Simulation summary

We ran r2SCAN+D4 on thiocyanogen (C2N2S2) [C2, No. 5] and found that its ρ_calc is 1.66 g/cm³. When As4CaNa2Zn3 [Cm, No. 8] is calculated with r2SCAN+rVV10, the ρ_calc is 4.82 g/cm³, the ΔE vs. competing phases is 85 meV atom⁻¹, the cohesive energy is 2.75 eV/atom and the DOS at E_F is 0.10 per eV per atom. We ran r2SCAN+U on AuCoCs2F6 [I4/mmm, No. 139] and found that its max. atomic moment is 1.90 μ_B, its magnetic polarization J is 0.13 T and its energy by which FM order is favored over the best competing order is 3 meV per magnetic atom. When As2GaKZn [P3m1, No. 156] is calculated with DFT (r2SCAN), the ρ_calc is 4.47 g/cm³, the cohesive energy is 2.70 eV/atom and the DOS at E_F is 0.01 per eV per atom.